At the r2SCAN level, an O atom (bonded to 3 In and 1 Ga; 2.28 Å from the defect) at an O vacancy (charge +2; the missing O was bonded to 3 In and 1 Ga; nearest metals Ga at 2.1 Å, In at 2.3 Å, In at 2.4 Å, In at 2.5 Å and Zn at 3.1 Å) in amorphous InGaZnO4 (remark: not checked against measurements; a learned potential made the glass; includes a lasting rearrangement of the glass; without the cell's charged background, about 0.2 eV higher per unit of positive charge; with the core hole its sign may differ) shows an O 1s binding energy shift in the initial-state approximation, relative to the O mean in the pristine film of 0.33 eV and a defect-induced initial-state shift in the O 1s binding energy of the same atom of 0.51 eV.

According to r2SCAN, an O atom (bonded to 1 In and 3 Zn; 2.56 Å from the defect) at an O vacancy holding two H (charge 0; as two H on metals; the missing O was bonded to 3 In; nearest metals In at 1.9 Å, In at 2.2 Å, In at 2.3 Å, Zn at 2.9 Å and Zn at 3.2 Å) in amorphous multicomponent oxide with In, Ga and Zn cations in a mole ratio of 4:2:3 (remark: not checked against measurements; a learned potential made the glass; with the core hole its sign may differ) has an O 1s binding energy shift in the initial-state approximation, relative to the O mean in the pristine film of 0.39 eV and a defect-induced initial-state shift in the O 1s binding energy of the same atom of -0.14 eV.